First-principles data

[r2SCAN] U₃Pt₄Ga₂ [C2/m, no. 12]: electron occupation of the 6d subshell per uranium atom = 2.8, E_F-referenced center of mass of the occupied U 6d partial DOS = -3.14 eV, electron occupation of the 5f subshell per uranium atom = 2.9, E_F-referenced center of mass of the occupied U 5f partial DOS = -0.84 eV, electron occupation of the 5d subshell per platinum atom = 8.8, E_F-referenced center of mass of the occupied Pt 5d partial DOS = -3.67 eV
[r2SCAN+rVV10] Sr₆P₂NS [P2₁/c, no. 14]: ⟨V_Bader⟩(Sr) = 21.9 Å3, ⟨V_Bader⟩(P) = 46.6 Å3, ⟨V_Bader⟩(N) = 22.8 Å3, ⟨V_Bader⟩(S) = 35.3 Å3